[DLPNO-CCSD(T)/CBS//B3LYP-D4 plus ωB97M-V/SMD solvation] the aqueous cleavage of the Si-Cl bond of SiH3-Cl by OH⁻, 3 further explicit waters, etchant at 1 mol/L, direct path with no adduct (remark: this method missed its lab check; the change with temperature is unreliable; rough, as its top isn't a saddle): base-10 logarithm of the per-bond Eyring rate in s⁻¹ at 80 °C and an etchant concentration of 1 mol L⁻¹ = 6.7
[PBE0-D3(BJ)/SMD//B3LYP-D4] the aqueous cleavage of the Si-O bond of SiF3-OSi(OSiH3)3 (a cluster model of SiO2) by acid hydrolysis with H3O⁺, 3 further explicit waters, etchant at 1 mol/L, associative path (remark: this method missed its lab check; the change with temperature is unreliable; probably too high, as the hydronium must stay beside the bond): base-10 logarithm of the per-bond Eyring rate in s⁻¹ at 80 °C and an etchant concentration of 1 mol L⁻¹ = 0.9, base-10 logarithm of the per-bond Eyring rate in s⁻¹ at 160 °C and an etchant concentration of 1 mol L⁻¹ = 0.9
[ωB97M-V/C-PCM//B3LYP-D4] reaction of the NH2O⁻ anion with Si(GeH3)(OH)2–GeH3 (model compound for SiGe) that cleaves the Si–Ge linkage in water, 3 further explicit waters, etchant at 1 mol/L, associative path (remark: this method missed its lab check; the change with temperature is unreliable; ωB97M-V's barriers for Ge and SiGe are far above those from measured etch rates): base-10 logarithm of the per-bond Eyring rate in s⁻¹ at 80 °C and an etchant concentration of 1 mol L⁻¹ = 6.0
[LC-ωPBE-D3(BJ)/SMD//B3LYP-D4] In silicate In-O scission by OH⁻ (In(OH)2(H2O)-OSi(OH)3 cluster, aqueous phase), 3 further explicit waters, etchant at 1 mol/L, hydrolysis (remark: this method missed its lab check; the change with temperature is unreliable; the metal has fewer neighbors than in many solids, so may react far more easily than its film; the metal may hold too few waters; ωB97M-V's barriers on metals are below measured ones; forms with a further bridge, which can be much lower, were left out): base-10 logarithm of the per-bond Eyring rate in s⁻¹ at 80 °C and an etchant concentration of 1 mol L⁻¹ = 9.8